Simulation summary

* m-phase Hf₀.₅Zr₀.₅O₂ (P21/c) with a cerium content of 3.12% of all cations, stress-free, one quasi-random Zr16Hf15CeO64 cell: r2SCAN+rVV10 (remark: not checked against measurements) Hill bulk modulus, BH 173 GPa, shear modulus (Voigt–Reuss–Hill average) 96 GPa
* polar orthorhombic ZrO₂ containing Ge on 3.12% of cation sites and uncompensated V_O on 3.12% of O sites, stress-free, one quasi-random Zr31GeO62 cell: LDA (remark: not checked against measurements) Hill bulk modulus, BH 204 GPa, shear modulus (Voigt–Reuss–Hill average) 100 GPa
* polar orthorhombic ZrO₂ (space group Pca2_1) with 6.25% of the cations replaced by Ca and 6.25% by W, stress-free, one quasi-random Zr28Ca2W2O64 cell: r²SCAN (remark: not checked against measurements) Hill bulk modulus, BH 178 GPa, shear modulus (Voigt–Reuss–Hill average) 96 GPa
* Y-doped polar orthorhombic (Pca2_1) HfO₂ with Y on 6.25% of cation sites, compensating vacancies on 1.56% and uncompensated vacancies on 1.56% of the O sites, stress-free, one quasi-random Hf30Y2O62 cell: PBEsol (remark: not checked against measurements) Hill bulk modulus, BH 209 GPa, shear modulus (Voigt–Reuss–Hill average) 101 GPa